crystal; system; method; remark; result
gas-phase dissociative electron attachment e⁻ + Hf(iPr)(NMe2)3 → Hf(NMe2)3⁻ + iPr; -; r2SCAN-D4//ωB97X-D3(BJ); not checked against measurements; thermochemical threshold energy at 0 K 2.67 eV
clean m-HfO2(-111); "C atom (bonded to 3 H and C; one of 2 alike) of intact adsorbed AlMe2(OiPr), adsorption density 0.76 nm⁻²"; r2SCAN ΔSCF on r2SCAN+rVV10 geometries; not checked against measurements; "core-level C 1s binding-energy shift (relative to C bonded to 3 H and C in gaseous AlMe2(OiPr)) -0.37 eV; initial-state part of the C 1s shift (relative to C bonded to 3 H and C in gaseous AlMe2(OiPr)) 0.71 eV; final-state (screening) part of the C 1s shift (relative to C bonded to 3 H and C in gaseous AlMe2(OiPr)) -1.08 eV"
B substituted at the Ta position in non-crystalline Cu50Ta50; mean of the per-site values; DFT-r2SCAN; "this method missed its lab check; a learned potential made the glass; other atoms move most in some hops; some hops don't start from their lowest state; some hops differ from the host atom's; only 1 site gave a value; sites were chosen for an easy hop of the host's atom"; activation energy of the vacancy hop relative to Ta's own (barrier difference less binding) 0.56 eV
a free-standing (100) film of 6 cation layers cut from rutile (P42/mnm) GeO2; 2×2 cell, with 3 HF taken up on each face per 51 Å² cell; r2SCAN+rVV10; "not checked against measurements; sensitive to the arrangement of H; the k-mesh can miss a band edge"; "ionisation energy (face with the higher vacuum level) 8.53 eV; ionisation energy (face with the lower vacuum level) 8.00 eV; electron affinity (face with the higher vacuum level) 5.66 eV; electron affinity (face with the lower vacuum level) 5.14 eV; theoretical band gap (counting any surface states) 2.86 eV"